{"compound": "chlorinated m-HfO₂(1̄11) (2.3 terminal Cl/nm², 6.9 bridging Cl/nm²)", "system": "reaction Cl* + Hf(NMe2)4 → NMe2* + HfCl(NMe2)3 (Hf(NMe2)4 = tetrakis(dimethylamido)hafnium), 1.31 nm² supercell", "method": "optB88-vdW//r2SCAN+rVV10", "remark": "r2SCAN+rVV10 missed its lab check on barriers; a lower path may exist; includes the strain of a crowded layer", "activation barrier from the adsorbed state [eV]": 1.29, "apparent barrier (transition state vs. separated reactants) [eV]": 0.36}